Crystal & Space group & Functional & Negative of the reaction energy for O₂ uptake [eV per molecule] & First-step gravimetric O₂ capacity [%] \\
\hline
Cs2TeSe4 & Cmcm & r2SCAN+rVV10 & 3.26 & 5.1 \\